DFT results

Q: What does r2SCAN give for Li3AtCl2 in Imm2?
A: The splitting of the top two valence bands is 0.93 eV.

Task: estimate the r2SCAN result for PbAuAsO4 in P2/c.
Answer: c-axis hole effective mass 0.21 m₀, hole eff. mass (b direction) 2.7 m₀ and hole effective mass along a* 7.1 m₀

Task: estimate the r2SCAN result for K3AgGe4 in Pmmn.
Answer: mean atomic volume 30.6 Å³ per atom

Q: What does r2SCAN give for TaNi2Rh in Amm2?
A: The DOS at EF is 0.31 per eV per atom.

Q: What does r2SCAN give for MnNi12Ga3 in P4/mmm?
A: The ⟨q_Bader⟩(Mn) is 0.69 e, the ⟨q_Bader⟩(Ni) is -0.17 e and the ⟨q_Bader⟩(Ga) is 0.45 e.

Q: What does r2SCAN give for Y6Rh5Zn in Immm?
A: The mean Bader atomic volume of yttrium is 15.0 Å³, the mean Bader atomic volume of rhodium is 26.4 Å³ and the mean Bader atomic volume of zinc is 22.1 Å³.

Q: What does r2SCAN give for lanthanum gallate in P4/mbm?
A: The E_hull is 23 meV/atom, the crystal binding energy relative to isolated atoms is 6.00 eV per atom and the ρ is 7.25 g/cm3.
Experiment gives LaGaO3 (perovskite, Pnma) a density of 7.208 g/cm³ (from unit-cell volume).

Task: estimate the r²SCAN+U+rVV10 result for FeCrO2Br2 in Pmm2.
Answer: m*e (∥ layers) 1.5 m₀, n-type DOS effective mass 4.1 m₀, effective density of states for electrons at T = 300 K 2.1e+20 cm⁻³, energy separation to the next conduction band of the same spin 0.20 eV, separation between Ec↑ and Ec↓ 0.05 eV and hole eff. mass 1.3 m₀

Task: estimate the r2SCAN result for La5Ru19P12 in P-62m (remark: metallic, and in good metals electrons carry most of the heat).
Answer: K/μ 2.28, longitudinal wave velocity 6.06 km s⁻¹, transverse elastic wave velocity vt 3.19 km s⁻¹, average acoustic velocity 3.57 km s⁻¹, θD 426 K and minimum phonon thermal conductivity 1.1 W m-1 K-1

Q: What does r2SCAN give for La2ReOs2B5 in C2?
A: The CIE L* is 74, the CIELAB a* is -1, the yellowness (b*) is 3 and the C*ab is 3.

Q: What does r2SCAN give for GdPtSi in I41md?
A: The ⟨q_Bader⟩(Gd) is 1.72 e, the ⟨q_Bader⟩(Pt) is -2.03 e and the ⟨q_Bader⟩(Si) is 0.32 e.

Task: estimate the r2SCAN result for DyCoSi2 in Cmcm.
Answer: ρλ along the worst axis 34.4 ×10⁻¹⁶ Ω m²